{"compound": "TiZrHf2O8", "space_group": "#8", "system": "+3% uniaxial strain along [001], other dimensions held", "method": "PBEsol", "remark": "doubtful", "E_strained − E_unstrained [meV per atom]": 11.76}
{"compound": "Mo3WS4Se4", "space_group": "#156", "system": "+2.4% biaxial strain in the (0001) plane, other dimensions held", "method": "PBE+D3(BJ)", "E_strained − E_unstrained [meV per atom]": 15.86, "avg. in-plane stress (+ = tension) [GPa]": 5.635}